{"formula": "TaSnTe4", "sg": "P2/m, no. 10", "xc": "revPBE", "remark": "doubtful: it includes the strain energy of another functional's geometry", "formation energy [eV per atom]": -0.16}
{"formula": "ordered In0.25Ga0.75Sb", "sg": "P-43m, no. 215", "xc": "DFT (PBEsol)", "formation energy [eV per atom]": -0.09}